Calculated properties

## Pt2Te in P63/mmc
DFT (LDA) results
remark: doubtful: it includes the strain energy of another functional's geometry
E_form: -0.15 eV per atom

## CoGeF4 in C2/c
DFT-PBEsol results
E_form: -1.77 eV per atom

## BaSeCl in C2/m
DFT-HSE06 results
E_form: -2.09 eV per atom

## SnZn3S2Se2 in Cmm2
PBEsol+D3(BJ) results
remark: doubtful: it relaxed to a cell whose proportions differ from the given one's by over 8%
E_form: -0.56 eV per atom

## YTi2Ir2 in I4/mmm
DFT-PBEsol results
E_form: -0.78 eV per atom

## FeCu2 in P21/m
PET-OMat-S (machine-learned potential) results
remark: not the ground state
E_form: 0.12 eV per atom

## Y2Cr2B3 in C2/m
AM05 results
remark: doubtful: it includes the strain energy of another functional's geometry
E_form: -0.11 eV per atom

## NbTa5Mo6 in Immm
PET-OMat-S (machine-learned potential) results
E_form: -0.16 eV per atom

## Mg3In2Ge3 in Immm
DFT-PBEsol results
E_form: -0.05 eV per atom

## MgIrZn2O6 in R3
DFT-r2SCAN results
E_form: -1.49 eV per atom

## Co5Au in Cmmm
DFT-PBEsol results
E_form: 0.12 eV per atom

## Pb5Se2I6 in C2/m
r²SCAN+rVV10 results
E_form: -0.88 eV per atom

## Mg5Hf3 in I4/mmm
LAK results
remark: doubtful: it includes the strain energy of another functional's geometry
E_form: 0.19 eV per atom

## CuIn2BiSe2 in I-4m2
MACE-MPA-0 (machine-learned potential) results
E_form: -0.26 eV per atom

## Y3TiN in Pm-3m
DFT-PBEsol results
remark: doubtful
E_form: -0.51 eV per atom

## Y6ScBN8 in P2/m
MACE-MPA-0 (machine-learned potential) results
E_form: -1.21 eV per atom

## Ba2SrUO6 in Fm-3m
MACE-MPA-0 (machine-learned potential) results
E_form: -3.18 eV per atom
lab value: Ba2SrUO6 (perovskite type): formation enthalpy -3257.3 kJ/mol (298.15 K, solution calorimetry)

## VPt2Al4 in R-3m
DFT-r2SCAN results
remark: not the ground state
E_form: -0.92 eV per atom

## YbNi2O4 in C2/m
DFT-PBEsol results
E_form: -1.54 eV per atom

## Ir2Rh3Pt2 in C2/m
DFT-PBEsol results
E_form: 0.00 eV per atom

## MgZr3Ir2NiIn2 in Amm2
DFT (LDA) results
E_form: -0.60 eV per atom

## MoMn3Te4 in P-43m
SOGGA results
remark: doubtful
E_form: 0.07 eV per atom

## V8Pt in I4/mmm
DFT-PBEsol results
E_form: -0.21 eV per atom

## NiSnBiSb in Pm
DFT-r2SCAN results
remark: doubtful: it includes the strain energy of another functional's geometry
E_form: 0.19 eV per atom